{"compound": "HfZrPtSe₆ (hafnium zirconium platinum selenide)", "space_group": "P3m1, no. 156", "system": "+3.38% shear deformation between [112̄0] and [11̄00]", "method": "rVV10", "wavenumber of the lowest-lying optical phonon at the Brillouin zone centre (negative if imaginary) [1/cm]": 19.60}
{"compound": "BaCaPbBi intermetallic", "space_group": "Pmmm, no. 47", "method": "PET-OMAD-S (machine-learned potential)", "wavenumber of the lowest-lying optical phonon at the Brillouin zone centre (negative if imaginary) [1/cm]": 43.06}
{"compound": "BaIr2Pd", "space_group": "R3m", "method": "DFT (PBEsol)", "wavenumber of the lowest-lying optical phonon at the Brillouin zone centre (negative if imaginary) [1/cm]": 57.66}
{"compound": "Zn₃Y intermetallic", "space_group": "Pm3̄m, no. 221", "method": "DFT (r2SCAN)", "wavenumber of the lowest-lying optical phonon at the Brillouin zone centre (negative if imaginary) [1/cm]": 51.37}
{"compound": "TlScF6", "space_group": "R-3", "system": "at 20 GPa", "method": "hybrid DFT (HSE06)", "wavenumber of the lowest-lying optical phonon at the Brillouin zone centre (negative if imaginary) [1/cm]": -26.51}
{"compound": "η-AuSn₄", "space_group": "Ccce, no. 68", "system": "uniaxial [100] strain of +0.8%", "method": "DFT (r2SCAN)", "wavenumber of the lowest-lying optical phonon at the Brillouin zone centre (negative if imaginary) [1/cm]": 31.19}
{"compound": "Ti6In2O", "space_group": "P-3m1", "method": "MACE-MPA-0 (machine-learned potential)", "wavenumber of the lowest-lying optical phonon at the Brillouin zone centre (negative if imaginary) [1/cm]": 90.16}
{"compound": "LaFeGa₅ intermetallic", "space_group": "P4/mmm, no. 123", "system": "lattice parameters set to ScFeGa₅ values", "method": "hybrid DFT (HSE06)", "wavenumber of the lowest-lying optical phonon at the Brillouin zone centre (negative if imaginary) [1/cm]": 81.42}